Simulation summary

crystal  symmetry  system  theory  remark  result
Al2NbV  P4/mmm  Vac_{V}^{0} center, 32 atoms/cell  mBEEF  -  density of states within about 0.4 eV of the Fermi energy 0.591 states/eV per atom
Al4Cu3Ni  P4/mmm  -  optB88-vdW  -  density of states within about 0.4 eV of the Fermi energy 0.254 states/eV per atom
Fe2Ge3Mn  Cmmm  In_{Ge} center (site 2 of 2), 1 out of 18  r2SCAN meta-GGA  -  density of states within about 0.4 eV of the Fermi energy 0.518 states/eV per atom; spin polarisation near the Fermi level 11.52 %; total spin moment ms of the cell 38.58 μ_B; largest local magnetic moment (spin contribution) 2.772 μ_B
B4OsPu  Cmmm  -  DFT-LDA  not the ground state  density of states within about 0.4 eV of the Fermi energy 0.891 states/eV per atom; spin polarisation near the Fermi level 71.36 %; largest local magnetic moment (spin contribution) 4.083 μ_B
Co5Al5Ga  Imm2  -  r2SCAN meta-GGA  -  density of states within about 0.4 eV of the Fermi energy 0.405 states/eV per atom; ΔH_mix relative to Co5Ga6 (Immm) and Co5Al6 (Immm) -9.294 meV per atom
Cu3Au-type Cu3Pt  -  Cr_{Pt} center, 1 out of 8  HSE06 hybrid DFT  -  density of states within about 0.4 eV of the Fermi energy 0.241 states/eV per atom; spin polarisation near the Fermi level -2.73 %; total spin moment ms of the cell 4.8 μ_B; largest local magnetic moment (spin contribution) 3.970 μ_B
NbPd12Sb2Zr  I4/mmm  -  HSEsol  -  density of states within about 0.4 eV of the Fermi energy 0.344 states/eV per atom; ΔH_mix relative to ZrPd6Sb (P4/mmm) and NbPd6Sb (P4/mmm) -1.581 meV per atom
Y8SiTe3Se3  R-3m  Br substituting for Se, 1 in 6  HISS  -  density of states within about 0.4 eV of the Fermi energy 0.353 states/eV per atom
FeGaRhZr  F-43m  V_{Fe}^{0} center, 32 atoms/cell  DFT (PBEsol)  -  density of states within about 0.4 eV of the Fermi energy 0.468 states/eV per atom
Ta2Co  I4/mcm  Mo substituting for Co, 1 in 8  r2SCAN meta-GGA  -  density of states within about 0.4 eV of the Fermi energy 0.934 states/eV per atom
Ti3AuH3  Pm-3n  Mo substituting for Ti, 1 in 12  WC  -  density of states within about 0.4 eV of the Fermi energy 0.598 states/eV per atom
Nb3Si2  P4/mbm  -  HSE03  -  density of states within about 0.4 eV of the Fermi energy 0.475 states/eV per atom
CaGePt  P31m  As_{Ge} center, 1 out of 9  HSE06 hybrid DFT  -  density of states within about 0.4 eV of the Fermi energy 0.341 states/eV per atom
Al3Hf2Zr2  Cmmm  -  r2SCAN meta-GGA  -  density of states within about 0.4 eV of the Fermi energy 0.510 states/eV per atom
AlNbTiW  F-43m  -  r2SCAN meta-GGA  -  density of states within about 0.4 eV of the Fermi energy 0.535 states/eV per atom
CrHf2Si2  P4/mbm  -  DFT-LDA  -  density of states within about 0.4 eV of the Fermi energy 0.576 states/eV per atom
MoReS2Te2  Imm2  V_{Mo}^{0} center, 24 atoms/cell  r2SCAN meta-GGA  -  density of states within about 0.4 eV of the Fermi energy 0.403 states/eV per atom
BaSrPdAg  F-43m  neutral Ag vacancy, 32-atom cell  HSE06 hybrid DFT  -  density of states within about 0.4 eV of the Fermi energy 0.484 states/eV per atom
ZrNi2Si3  C2/m  Sb substituting for Si (5-fold site), 1 in 24  DFT (PBEsol)  -  density of states within about 0.4 eV of the Fermi energy 0.373 states/eV per atom
theta-Al2Cu  -  Nb_{Cu} center, with 12.5% niobium  vdW-DF2  -  density of states within about 0.4 eV of the Fermi energy 0.388 states/eV per atom
InZr3  P63/mmc  Zr_{In}^{0} center (site 1 of 2), 32 atoms/cell  HISS  doubtful: the average over energy may be far from the value at the Fermi level itself, and can even change the other way  density of states within about 0.4 eV of the Fermi energy 0.724 states/eV per atom
AlCuZr  P31m  -  r2SCAN+rVV10  -  density of states within about 0.4 eV of the Fermi energy 0.448 states/eV per atom
Al4Ca2CuPt3  P-4m2  Al_{Pt}^{0} center (4-fold site), 30 atoms/cell  r2SCAN meta-GGA  -  density of states within about 0.4 eV of the Fermi energy 0.446 states/eV per atom
Hf2Si4Ti3  P21/c  -  DFT (PBEsol)  -  density of states within about 0.4 eV of the Fermi energy 0.594 states/eV per atom; isotropic shear modulus μ (Hill approximation) 110.1 GPa; E_VRH 268.4 GPa; ν (Hill average) 0.219